DFT results

DFT (r2SCAN) gives a Ga atom (bonded to 4 O; 2.60 Å from the defect) at interstitial H (charge -1; as a hydroxyl; nearest metals Zn at 2.4 Å, Ga at 2.6 Å, In at 2.6 Å, In at 2.7 Å and Ga at 2.9 Å) in underdense amorphous InGaZnO4 of density 5.24 g/cm³ (remark: such values missed their lab check; a learned potential made the glass; metals trap two of the electrons, and in HSE06 such forms are almost never as stable as charge +1; the sign means little, as η is near 1) a ⁷¹Ga quadrupole coupling C_Q (eQV_zz/h) of 11.0 MHz and an asymmetry parameter of the nuclear quadrupole interaction of 0.92.
LAK on r2SCAN geometries gives a Ga atom (bonded to 5 O at 1.90 to 2.00 Å) in amorphous form of Ga2O3 (pristine structure from quench run 3) (remark: such values missed their lab check; a learned potential made the glass) a ⁷¹Ga quadrupole coupling C_Q (eQV_zz/h) of 13.3 MHz.
LAK on r2SCAN geometries predicts that a Ga atom (bonded to 4 O; 2.95 Å from the defect) at interstitial H (charge +1; as a hydroxyl; nearest metals Ga at 2.4 Å, Zn at 2.5 Å, Zn at 2.8 Å, Zn at 2.9 Å and Zn at 2.9 Å) in amorphous In-Ga-Zn oxide (In:Ga:Zn = 1:3:2) (remark: such values missed their lab check; a learned potential made the glass) has a ⁷¹Ga quadrupole coupling C_Q (eQV_zz/h) of 25.8 MHz.